[DFT-r2SCAN] SmSnF7 [P21/c]: formation energy per atom = -3.51 eV per atom